Simulation summary

LAK on r²SCAN geometries predicts that an O atom (bonded to 3 Ga; 3.87 Å from the defect) at an O vacancy with one H 2.2 Å away (charge -1; as H on metal; the missing O was bonded to 3 Ga; the metals nearest to the vacant site are Ga at 1.5 Å, Ga at 1.6 Å, Ga at 2.2 Å, In at 3.2 Å and Ga at 3.4 Å) in amorphous oxide of In and Ga in the atomic ratio 1:5 (remark: such values missed their lab check; a learned potential made the glass; metals trap two of the electrons, and in HSE06 such forms are almost never as stable as charge +1) has a ¹⁷O C_Q of 5.44 MHz.